According to HISS, MgNbNi2 [Fm-3m] has a calculated bandgap of 0.00 eV.